Computed values

HCOOH* dissociation into HCO* and OH* on Mo(111) | r2SCAN+rVV10//rev-vdW-DF2 (remark: not checked against measurements) | energy change of the surface reaction, each species adsorbed on its own: -0.86 eV
wurtzite GaN in P63mc, P on N's site next to interstitial N, charge -1 | r2SCAN (remark: such values missed their lab check, which had only other elements) | Ga 2p initial-state CLS (binding-energy scale, perfect-crystal reference) of one atom at a distance of 2.0 Å from the defect centre: -0.51 eV | Ga 2p initial-state CLS (binding-energy scale, perfect-crystal reference) of one atom at a distance of 2.2 Å from the defect centre: -0.55 eV | Ga 2p initial-state CLS (binding-energy scale, perfect-crystal reference) of one atom at a distance of 2.5 Å from the defect centre: -0.41 eV | Ga 2p initial-state CLS (binding-energy scale, perfect-crystal reference) of one atom at a distance of 2.6 Å from the defect centre: -0.64 eV | Ga 2p initial-state CLS (binding-energy scale, perfect-crystal reference) of one atom at a distance of 2.7 Å from the defect centre: -0.36 eV | Ga 2p initial-state CLS (binding-energy scale, perfect-crystal reference) of one atom at a distance of 3.4 Å from the defect centre: -0.28 eV
star-C4 adsorbed on Si-terminated PtSi(011) (axes b < a < c), star-C4: three bare carbon atoms around a fourth | rev-vdW-DF2 (remark: this method missed its lab check; the surface itself rearranges) | formation energy relative to CH$_{4}$(g) and H$_{2}$(g): 10.63 eV
NiSi$_{2}$ in Fm$\bar{3}$m, freestanding 1.24 nm (111) film, 12 atomic planes, both surfaces ending in Si 0.78 Å above the adjacent Ni plane as cut, ordered F overlayer adsorbed on the upper surface at 8 atoms nm⁻², current in the [10$\bar{1}$] direction at 300 K, from atomic-sphere projections | r2SCAN | G$_{ads}$/G$_{total}$ (ballistic, adsorbed F): 1.5 % | fraction of the ballistic conductance carried by layer 1 from the top (Si): 4.1 % | fraction of the ballistic conductance carried by layer 2 from the top (Ni): 14.8 % | fraction of the ballistic conductance carried by layer 3 from the top (Si): 3.6 % | fraction of the ballistic conductance carried by layer 4 from the top (Si): 3.9 % | fraction of the ballistic conductance carried by layer 5 from the top (Ni): 14.0 %
a-AlF$_{3}$, A = 1.39 nm² per surface cell | r2SCAN+rVV10 (remark: one site of one small amorphous model) | E$_{VBM}$ − E$_{vac}$ of the slab: -9.36 eV | absolute conduction band edge energy of the slab (vacuum scale): -2.80 eV
neutral B atom interacting with a neutral Sb atom in vacuum, lowest state found, referenced to the free atoms | scalar-relativistic ωB97M-V (remark: not checked against measurements) | interaction energy at a separation of 0.125 Å: 11575.5 eV | interaction energy at a separation of 0.15 Å: 8438.5 eV | interaction energy at a separation of 0.2 Å: 4964.4 eV | interaction energy at a separation of 0.25 Å: 3117.3 eV | interaction energy at a separation of 0.3 Å: 2050.1 eV | interaction energy at a separation of 0.35 Å: 1412.8 eV
Mg-substituted wurtzite Al$_{0.67}$Sc$_{0.33}$N, 6.25% on cation sites, with 2.08% of N sites vacant to compensate, fully relaxed Al$_{29}$Sc$_{16}$Mg$_{3}$N$_{47}$ supercell, one special quasi-random structure | r2SCAN+rVV10 | mean Z* of N normal to the c axis: -2.74 e | mean Z*$_{∥}$(N), parallel to c: -2.93 e
TS1 (aqueous Ge–O cleavage by HF$_{2}$⁻, Ge(OH)$_{3}$-OGe(OH)$_{3}$ cluster model of GeO$_{2}$), 3 further explicit waters, etchant at 1 mol/L, associative path; at this point: Ge-F forms | ωB97M-V/SMD//B3LYP-D4 | Wiberg bond order between the central Ge and the leaving O: 0.74 | IAO charge on the central Ge atom: 1.76 e | leaving-oxygen IAO charge: -0.94 e | Wiberg bond index of the forming Ge–F bond: 0.18
N-doped Si (Fd-3m, 3.9×10²⁰ cm⁻³, 0.781 at.% substitutional N), neutral dopant in a 3m configuration, repeated periodically, cell clamped at the dopant-free r2SCAN lattice, SO coupling ignored | r2SCAN (remark: not checked against measurements; another form is close in energy, and other methods may prefer it) | dopant-induced shift of the lowest split conduction-band-edge level in the minority spin channel: -0.099 eV | spectral weight of the lowest level of the split conduction band edge (minority spin): 52 % | energy of the second-lowest minority-spin CBM-derived level relative to the undoped CBM: 0.111 eV | share of the conduction-band-edge spectral weight in its second-lowest split component (minority spin): 29 % | shift on doping of the third-lowest level into which the conduction band edge splits (minority spin): 0.230 eV | spectral weight of the third-lowest level into which the conduction band edge splits (minority spin): 17 %
reduced-density amorphous InGaZnO$_{4}$ (ρ = 5.53 g cm⁻³), O atom (bonded to 3 In; 3.74 Å from the defect) at an O vacancy holding one H (charge -1; as H on metal; the missing O was bonded to 1 In, 1 Ga and 2 Zn; nearest metals Zn at 1.9 Å, Ga at 1.9 Å, In at 2.3 Å, Zn at 2.4 Å and Ga at 3.5 Å) | r2SCAN (remark: such values missed their lab check; a learned potential made the glass; it may ionize in a larger cell; metals trap two of the electrons, and in HSE06 such forms are almost never as stable as charge +1) | NQCC C_Q for ¹⁷O: 5.15 MHz | EFG tensor asymmetry: 0.25
a-HfO$_{2}$ slab with 6.7 surface OH per nm², reaction HfCl4 → HfCl3* + Cl* at a full inhibitor layer of butylphosphonic acid (bound by BuPO3H2 + OH* → PC4H10O3* + H2O; 3.3 per nm²), less one molecule per cell,, A = 1.19 nm², P = 10 Pa | transition-state theory on r2SCAN+rVV10 (remark: not checked against measurements; an unconfirmed saddle; one patch of a glass that a learned potential made; with estimated vibrations) | log10 of the pre-exponential factor for the reaction from the adsorbed state in s⁻¹ at 250 °C: 12.7 | log k (base 10, k in s⁻¹) for the surface reaction from the adsorbed state at 250 °C: 10.2
Au2 cluster on Rh(111), unreacted with the surface | PBEsol (remark: the same calculation in r2SCAN+rVV10 missed its lab check) | energy of the heaped or upright form less the flat-lying form: 1.61 eV
gas-phase reaction Si(OMe)3(OtBu) → Si(OH)(OMe)3 + Me2C=CH2 | PBE0-D3(BJ) (remark: not checked against measurements) | single-step barrier height in enthalpy at 298 K: 220.1 kJ/mol | Δ‡S (one step, 298 K, 1 bar): 13 J/(mol K)
amorphous In-Ga-Zn oxide (In:Ga:Zn = 3:2:1), O atom (bonded to 1 In, 1 Ga and 1 Zn; 3.26 Å from the defect) at interstitial H (charge +1; as a hydroxyl; nearest metals Ga at 2.4 Å, Zn at 2.5 Å, Ga at 3.1 Å, In at 3.2 Å and Zn at 3.7 Å) | LAK on r2SCAN geometries (remark: such values missed their lab check; a learned potential made the glass) | NQCC C_Q for ¹⁷O: 4.79 MHz
Li$_{7}$Sn$_{2}$ in Cmmm, r2SCAN-optimized geometry with lattice parameters c < a < b | r2SCAN + SOC + Boltzmann transport with a constant mean free path (remark: not checked against measurements) | Δρ$_{⊥}$/ρ$_{0}$ (orbital, averaged over three axes, Bλ = 100 T·nm): 1.7 % | Δρ$_{⊥}$/ρ$_{0}$ (orbital, averaged over three axes, Bλ = 1000 T·nm): 55 % | longitudinal orbital magnetoresistance Δρ/ρ at Bℓ = 100 T nm, averaged over three axes: 0.52 % | longitudinal orbital magnetoresistance Δρ/ρ at Bℓ = 1000 T nm, averaged over three axes: 18 %
the reaction Ti(N(CH3)2)2Cl2* + SiI3* → Ti(N(CH3)2)2Cl* + SiClI3* on Si-terminated C54-TiSi2(111) | RPBE//rev-vdW-DF2 (remark: a lower path, on which other bonds change too, may exist; further bonds break past the saddle) | activation barrier with respect to the separately adsorbed reactants: 1.85 eV